Q: What does optPBE-vdW give for MgAgIn [F-43m]?
A: The lowest optical-branch frequency at the BZ center (negative for an imaginary mode) is 123.0 1/cm.

Q: What does DFT-r2SCAN give for CuNi2Fe [P4/mmm, tetragonal] (keeping the FePd2Cu lattice)?
A: The lowest optical-branch frequency at the BZ center (negative for an imaginary mode) is 93.46 1/cm.

Q: What does DFT-PBEsol give for InScSe2 [P6_3/mmc, hexagonal] (keeping the ScInS2 lattice)?
A: The lowest optical-branch frequency at the BZ center (negative for an imaginary mode) is 55.20 1/cm.

Q: What does PET-OMat-S (machine-learned potential) give for CaNiAgSi2 [I-4m2]?
A: The lowest optical-branch frequency at the BZ center (negative for an imaginary mode) is 115.0 1/cm.

Q: What does HSE06+D3 give for AsSeCl [P3m1, trigonal]?
A: The lowest optical-branch frequency at the BZ center (negative for an imaginary mode) is 87.99 1/cm.

Q: What does PET-OMAD-S (machine-learned potential) give for pyrite-type silicon dioxide [Pa-3, cubic] (under an applied pressure of 6 GPa)?
A: The lowest optical-branch frequency at the BZ center (negative for an imaginary mode) is 327.7 1/cm.

Q: What does DFT-HSE06 give for RuLa2Ba [R3m, rhombohedral]?
A: The lowest optical-branch frequency at the BZ center (negative for an imaginary mode) is 13.26 1/cm.

Q: What does DFT-HSE06 give for CuGeP2 [I-42d, tetragonal] ((001)-plane biaxial strain: -1%)?
A: The lowest optical-branch frequency at the BZ center (negative for an imaginary mode) is 97.74 1/cm.

Task: estimate the DFT-PBEsol result for Co4MnGd [F-43m, cubic] (remark: not the ground state).
Answer: lowest optical-branch frequency at the BZ center (negative for an imaginary mode) 132.7 1/cm

Task: estimate the DFT (LDA) result for VMnGa [I4mm] (-1.5% uniaxial strain along [001]).
Answer: lowest optical-branch frequency at the BZ center (negative for an imaginary mode) 196.1 1/cm

Task: estimate the PET-OMAD-S (machine-learned potential) result for Ru2Nb [P-6m2, hexagonal].
Answer: lowest optical-branch frequency at the BZ center (negative for an imaginary mode) 43.01 1/cm

Q: What does DFT-PBEsol give for ZnBeS2 [Pmn2_1, orthorhombic]?
A: The lowest optical-branch frequency at the BZ center (negative for an imaginary mode) is 85.65 1/cm, the mean electronic dielectric constant ε_∞ is 5.763 and the static refractive index n(0) averaged over directions is 2.401.

Q: What does PET-OMAD-S (machine-learned potential) give for δ-Ni3Nb (uniaxially strained by +2% along [010], zero transverse strain)?
A: The lowest optical-branch frequency at the BZ center (negative for an imaginary mode) is 142.2 1/cm.

Q: What does MACE-MPA-0 (machine-learned potential) give for GaSc2P [Cmcm, orthorhombic] ((001)-plane biaxial strain: +0.5%)?
A: The lowest optical-branch frequency at the BZ center (negative for an imaginary mode) is 80.22 1/cm.

Task: estimate the DFT-HSE06 result for CaPdF6 [Fm-3m].
Answer: lowest optical-branch frequency at the BZ center (negative for an imaginary mode) -41.30 1/cm

Task: estimate the MACE-MPA-0 (machine-learned potential) result for Sb4Al4P3As5 [Cm, monoclinic].
Answer: lowest optical-branch frequency at the BZ center (negative for an imaginary mode) 14.34 1/cm

Task: estimate the SevenNet-l3i5 (machine-learned potential) result for MoP2 [C2/m] (at 9 GPa).
Answer: lowest optical-branch frequency at the BZ center (negative for an imaginary mode) 116.9 1/cm

Q: What does PET-OMat-S (machine-learned potential) give for AlV5 [Cmmm, orthorhombic] (under an applied pressure of 20 GPa)?
A: The lowest optical-branch frequency at the BZ center (negative for an imaginary mode) is 166.4 1/cm.

Q: What does EAM (force field) give for MoW4 [Fmmm, orthorhombic]?
A: The lowest optical-branch frequency at the BZ center (negative for an imaginary mode) is 76.62 1/cm.

Task: estimate the DFT-r2SCAN result for YLaMg4 [F-43m, cubic] ((110)-plane biaxial strain: -3%).
Answer: lowest optical-branch frequency at the BZ center (negative for an imaginary mode) 72.54 1/cm

Q: What does DFT-PBEsol give for PtRh2YB [P4/mmm, tetragonal]?
A: The lowest optical-branch frequency at the BZ center (negative for an imaginary mode) is 82.42 1/cm.

Q: What does DFT-PBEsol give for V2Ta4C3 [P3m1, trigonal]?
A: The lowest optical-branch frequency at the BZ center (negative for an imaginary mode) is 57.92 1/cm, the basal-plane resistivity due to electron-phonon scattering at 300 K is 27.05 μΩ cm, the ρ_ph(300 K) along c is 29.59 μΩ cm, the dimensionless electron–phonon coupling λ_el-ph is 0.175 and the conduction-electron mean free path at 300 K is 12.48 nm.

Q: What does DFT-HSE06 give for Ni5SiAs [P4/mmm, tetragonal] (ε_[001] = -1%, uniaxial)?
A: The lowest optical-branch frequency at the BZ center (negative for an imaginary mode) is 143.1 1/cm.

Q: What does DFT-r2SCAN give for Al2LuSi2 [P-3m1, trigonal] ((0001)-plane biaxial strain: -1.6%)?
A: The lowest optical-branch frequency at the BZ center (negative for an imaginary mode) is 157.3 1/cm.

Task: estimate the optPBE-vdW result for copper selenophosphate [I-42m, tetragonal].
Answer: lowest optical-branch frequency at the BZ center (negative for an imaginary mode) 48.10 1/cm

Task: estimate the N12 result for Ac2ZnO4 [I4/mmm, tetragonal].
Answer: lowest optical-branch frequency at the BZ center (negative for an imaginary mode) 46.38 1/cm

Task: estimate the PET-OMat-S (machine-learned potential) result for GdTaO4 [P2/c] (+4.5% shear strain between [010] and [100]).
Answer: lowest optical-branch frequency at the BZ center (negative for an imaginary mode) 94.48 1/cm

Q: What does DFT (LDA) give for C40 tungsten disilicide (ε_[11-20] = +1.6%, uniaxial)?
A: The lowest optical-branch frequency at the BZ center (negative for an imaginary mode) is 152.8 1/cm.

Q: What does PET-OMAD-S (machine-learned potential) give for CrTa4 [R-3m, rhombohedral]?
A: The lowest optical-branch frequency at the BZ center (negative for an imaginary mode) is 112.3 1/cm.

Q: What does GAM give for Heusler InNi2Ti?
A: The lowest optical-branch frequency at the BZ center (negative for an imaginary mode) is 153.6 1/cm.

Task: estimate the PET-OMAD-S (machine-learned potential) result for SrCAs2 [R-3m, rhombohedral].
Answer: lowest optical-branch frequency at the BZ center (negative for an imaginary mode) 68.52 1/cm

Task: estimate the r²SCAN+rVV10 result for SnTiO3 [P21/m] (+2.4% biaxial strain in the (010) plane, other dimensions held).
Answer: lowest optical-branch frequency at the BZ center (negative for an imaginary mode) 57.81 1/cm